formula, symmetry, case, theory, remark, E − E(R3m ordering) [meV/atom]
AlGa3N3P, No. 160, "50% unlike-species pairs, Cm ordering", HSE12, doubtful: it includes the strain energy of another functional's geometry, -0.009
Pb7Se3Te4, No. 166, "43% unlike-species pairs, R-3m ordering", MS2, doubtful: it includes the strain energy of another functional's geometry, -0.231